{"formula": "Si: silicon with 1 Sb added and 3 Si removed, in charge state +1, structure 72db54", "xc": "PBEsol", "energy change from the start [eV]": -0.65}